## Mg3P2O8 [No. 64]
CAM-B3LYP results
calculated band gap: 10.5 eV

## Ga3AlPAs3 [No. 25], cell parameters taken from Ga3AlPSb3
PBEsol results
calculated band gap: 0.0 eV

## Ba3Ta2CrO9 [No. 164], uniaxial strain ε = -1% along [0001]
r2SCAN results
calculated band gap: 0.0 eV

## Sr6SbP5 [No. 157]
r2SCAN+D3(BJ) results
calculated band gap: 0.6 eV

## Ag3TlZrS4 [No. 215], under biaxial strain of +0.5% in the (001) plane
HSE06 results
calculated band gap: 2.9 eV

## Sc5AlGaN7 [No. 160], under biaxial strain of -0.5% in the (0001) plane
HSE06 results
calculated band gap: 1.2 eV

## YSc4GaN6 [No. 10]
r2SCAN results
calculated band gap: 0.7 eV

## InSc3N4 [Imm2]
HSE06 results
calculated band gap: 2.6 eV